Within r2SCAN+rVV10 shifted to the HSE06 gap, 2H-CrS$_2$ (P6$_3$/mmc) is found to have a calculated E$_{onset}$ − E$_g$ of 0.13 eV, a lowest photon energy with direct absorption coefficient α$_{dir}$ ≥ 10 μm⁻¹ of 1.10 eV, a linear absorption coefficient (direct transitions, 589 nm) of 15 per μm and an ideal solar cell efficiency for a 0.5 μm thick absorber with direct absorption only of 27.3 %. Within r²SCAN, UCu2P2 (P-3m1) is found to have a bandgap calculated with spin–orbit coupling (SOC) of 0.00 eV. Within r2SCAN+U, Cd2CoO4 (P21/c) is found to have a formation energy per atom of -1.12 eV per atom. CsNBr (P$\bar{3}$m1) was studied in r2SCAN+rVV10, where its E$_{hull}$ equals 61 meV per atom, its cohesive energy equals 3.68 eV per atom and its mass per unit volume equals 3.21 g/cm3. TaV$_2$Sb (P4$_2$/mmc) was studied in r²SCAN, where its N(E$_F$) equals 0.35 per eV per atom. Within r²SCAN, Fe3Co (P4/mmm) is found to have a real permittivity ε′ at 633 nm of -0.72 and an imaginary permittivity ε″ at 633 nm of 19. Ba$_3$AgSbO$_6$ (R$\bar{3}$c) was studied in r²SCAN, where its bulk modulus divided by modulus of rigidity equals 2.53, its longitudinal sound velocity v$_L$ equals 4.68 km s⁻¹, its transverse wave speed c$_T$ equals 2.38 km s⁻¹, its mean sound speed equals 2.67 km s⁻¹, its θ$_D$ equals 310 K and its minimum lattice thermal conductivity κ$_{min}$ equals 0.80 W/m-K. Within r2SCAN+U+rVV10, Li$_2$Fe$_2$Br$_7$ (Pc) is found to have a 3d-projected electron count per Fe site in the occupied bands of 6.1, an iron 3d band centre (filled states only, valence band top at zero) of -4.99 eV, a 4p-projected electron count per Br site in the occupied bands of 5.6 and a bromine 4p band centre (filled states only, valence band top at zero) of -2.33 eV. Within r2SCAN+rVV10, K4Sm3TbTe8 (R-3m) (remark: 4f levels left out) is found to have an E$_{hull}$ of 1 meV per atom, a mass per unit volume of 5.18 g/cm3 and a SOC-corrected formation energy of -1.656 eV per atom. Within r²SCAN, LaRuAl$_3$ (P6$_3$/mmc) is found to have a R at λ = 450 nm of 47 %, a R at λ = 550 nm of 49 %, a R at λ = 633 nm of 48 % and a R at λ = 650 nm of 48 %. YPt$_2$Ge$_3$ (C2/m) was studied in r²SCAN, where its 4d-projected electron count per Y site in the occupied bands equals 2.1, its band center ε_4d − E$_F$ of occupied Y states equals -3.22 eV, its 5d-projected electron count per Pt site in the occupied bands equals 8.9, its band center ε_5d − E$_F$ of occupied Pt states equals -4.00 eV, its 4s-projected electron count per Ge site in the occupied bands equals 1.5 and its band center ε_4s − E$_F$ of occupied Ge states equals -8.78 eV. Zr$_3$TaNi$_2$ (Fmm2) was studied in r²SCAN, where its R at λ = 450 nm equals 53 %, its R at λ = 550 nm equals 63 %, its R at λ = 633 nm equals 65 % and its R at λ = 650 nm equals 65 %. Sr$_7$Mn$_4$O$_{13}$ (P2$_1$/c) was studied in r²SCAN, where its Néel temperature equals 190 K, its magnetic transition temperature (MFA) equals 545 K, its Curie-Weiss temperature θ$_{CW}$ equals -565 K, its magnon bandwidth equals 81 meV, its maximum magnon velocity equals 24 km s⁻¹ and its magnon velocity (minimum) equals 6.6 km s⁻¹. Within r²SCAN, CrTiO4(SO4) (P1) is found to have a cell volume per atom of 14.7 A^3/atom. Tl3CeBi2S6 (C2/m) was studied in r2SCAN+rVV10, where its principal EFG component V$_{zz}$ at the Bi site equals -1.25 ×10²¹ V/m², its (V$_{xx}$ − V$_{yy}$)/V$_{zz}$ at the Bi site equals 0.49, its Bi NQCC (absolute value) equals 12.7 MHz and its max. NQR freq. (Bi) equals 2.08 MHz. C$_3$H$_{14}$FInN$_2$O$_6$P$_2$ (P$\bar{1}$) was studied in r2SCAN + spin-orbit coupling, where its spin splitting of the valence band equals 0.00 meV, its spin-splitting parameter α of the valence band equals 0.00 eV Å, its spin splitting Δ$_{CB}$ equals 0.00 meV and its coefficient α of the linear-in-k spin splitting in the conduction band equals 0.00 eV Å. Nb$_3$VS$_6$ (P6$_3$22) was studied in r²SCAN, where its second-order elastic constant C$_{11}$ equals 217 GPa, its second-order elastic constant C$_{12}$ equals 56.6 GPa, its second-order elastic constant C$_{13}$ equals 45.2 GPa, its second-order elastic constant C$_{33}$ equals 165 GPa and its second-order elastic constant C$_{44}$ equals 73.4 GPa. Within r²SCAN, ZrFeP (P4/nmm) is found to have a color coordinate L* of 77, an a* of 4, a CIELAB b* (+ yellow, − blue) of 1 and a chroma C* of 4. Within r²SCAN, Li$_2$BaMg$_2$Si$_2$ (R$\bar{3}$m) is found to have a λ$_{dip}$ (reflectance) of 520 nm and a reflectivity at the dip wavelength of 40 %. Within r²SCAN, MgZn2-type ZrOs$_2$ is found to have a shortest Os–Os bond length of 2.51 Å and a d$_{NN}$(Zr–Os) of 3.04 Å. Cr$_{32}$N$_3$ (P2/m) was studied in r²SCAN, where its formation energy per atom equals -0.06 eV per atom. La2CoGa6 (Fm-3m) was studied in r²SCAN, where its mean atoms-in-molecules (AIM) basin volume for La equals 21.6 Å3, its mean atoms-in-molecules (AIM) basin volume for Co equals 15.4 Å3 and its mean atoms-in-molecules (AIM) basin volume for Ga equals 19.4 Å3. ordered Y$_3$CSe$_{1.5}$S$_{0.5}$ (C2/m) was studied in r²SCAN, where its principal EFG component V$_{zz}$ at the C site equals -0.24 ×10²¹ V/m², its (V$_{xx}$ − V$_{yy}$)/V$_{zz}$ at the C site equals 0.77, its principal EFG component V$_{zz}$ at the S site equals 1.02 ×10²¹ V/m², its (V$_{xx}$ − V$_{yy}$)/V$_{zz}$ at the S site equals 0.58, its S NQCC (absolute value) equals 1.71 MHz and its max. NQR freq. (S) equals 0.901 MHz. Y$_4$PdSeS$_2$ (P2/m) was studied in r²SCAN, where its mean atoms-in-molecules (AIM) charge on Y equals 1.74 e, its mean atoms-in-molecules (AIM) charge on Pd equals -2.01 e, its mean atoms-in-molecules (AIM) charge on Se equals -1.59 e and its mean atoms-in-molecules (AIM) charge on S equals -1.67 e.